With MS1, we obtain for Cr at the Al position in NiAs-type AlP (#194) (1 in 18) (remark: doubtful: it includes the strain energy of another functional's geometry) a substitutional energy of -0.08 eV.
With r2SCAN+rVV10, we obtain for Pb substituting for Ge in Fe6BGe2 (P-62m) (1 in 6) (remark: doubtful: it includes the strain energy of another functional's geometry) a substitutional energy of 2.44 eV.
With PBEsol, we obtain for Br at the Te position in Pd$_{6}$SnTe$_{2}$ (#157) (1 in 12) a substitutional energy of 0.94 eV.
With r²SCAN, we obtain for a germanium-on-aluminum substitution in InGaAl2P4 (I-42m, no. 121) (substitution level 1/16) a substitutional energy of 2.47 eV.
With r²SCAN, we obtain for As at the Ge position in Pd$_{6}$Cu$_{2}$Ge (#12) (1 in 4) a substitutional energy of 0.51 eV.
Calculations on S at the Te position (site 3 of 3) in Pb$_{5}$CdSe$_{3}$Te$_{3}$ (#156) (1 in 12) with PBEsol yield a substitutional energy of -0.24 eV.
Calculations on Cl at the Se position (next to 1 In and 2 Sb) in Ba$_{2}$InSbSe$_{5}$ (#4) (1 in 20) with HSE06 (remark: doubtful: it includes the strain energy of another functional's geometry) yield a substitutional energy of -0.19 eV.
With HSE06, we obtain for Sr at the Ba position in BaPdTe (#194) (1 in 8) a substitutional energy of 0.28 eV.